Calculated properties

compound	space group	case	functional	remark	work function [eV]	measured
ordered In0.75Ga0.25Se0.75S0.25	-	lead replacing indium (PbIn) (next to 1 In, 1 S and 2 Se) in a sheet, x_Pb = 8.33%	DFT-PBEsol	-	4.85	-
TaHfSi	No. 38	(010) facet, film thickness 5.3 Å	DFT-PBEsol	-	4.00	-
ZrTiSe4	-	sheet	DFT-PBE	-	5.34	-
CrTiN2	No. 123	(110) facet, film thickness 6.2 Å	DFT-PBE	-	3.34	-
hexagonal chromium disilicide	-	(0001) facet, film thickness 6.4 Å	DFT-PBE	doubtful	4.27	CrSi2 (C40, P6222): work function = 3.9 eV
cobalt monoboride (CoB)	No. 62	(010) facet, film thickness 4.6 Å	DFT-PBEsol	-	5.45	-
PtHfGe2	No. 31	(100) facet, film thickness 5.8 Å	DFT-PBE	-	4.34	-
titanium disilicide (TiSi2)	-	(001) slab, film thickness ~8 Å	SCAN	-	3.77	-
Ru2YSi2	No. 139	(100) facet, film thickness 6.2 Å	DFT-PBEsol	-	4.44	-
CoAuSe4	P21/c	(010) surface, 12.0 Å film	RPBE	-	4.85	-
Cu3Sn	-	(0001) film, about 9 Å thick, with Rh for the outermost Sn	PW91	-	4.79	-
Al2MnMo3	No. 99	(110) facet, film thickness 8.7 Å	DFT-PBEsol	doubtful	4.82	-
orthorhombic manganese phosphide	No. 62	(001) facet, film thickness 8.8 Å	DFT-r2SCAN	doubtful	5.09	-
AlCuNi	No. 156	(11-20) facet, film thickness 5.3 Å	DFT-r2SCAN	-	4.30	-
CrB-type niobium monoboride	-	(001) facet, film thickness 4.7 Å	vdW-DF-C09	-	3.63	NbB (Cmcm): work function = 3.58 eV (extrapolated to 0 K from linear high-temperature dependence)
copper diselenide (CuSe2)	No. 205	(001) facet, film thickness 6.0 Å	DFT-PBE	-	5.25	-